* amorphous HfO2 surface with F at an areal density of 6.7 atoms/nm², F atom (bonded to Si) of intact adsorbed SiF4, adsorption density 0.84 nm⁻²: HSE06 ΔSCF on r²SCAN+rVV10 geometries (remark: its lab check passed, but had no case like this; one small patch, and a learned potential made the glass; the surface is metastable, as it has a lower form; a bond of the surface opens) BE(F 1s) relative to E_vac of the surface prior to adsorption (single-line experimental calibration) 692.04 eV